First-principles data

Mg3Be8Al6Ge2N16 (space group C2/m) by hybrid DFT (HSE06) -> electron complexity factor (HSE06) 1, m<sub>e</sub>* (HSE06, lightest direction) 0.31 mₑ, HSE06 electron effective mass along the heaviest direction 0.58 mₑ, HSE06 minimum direct CB1–CB2 splitting near the CBM 0.42 eV, assured Fermi surface complexity factor for electrons from HSE06 1, assured conduction-band density of states effective mass at the HSE06 level 0.37 mₑ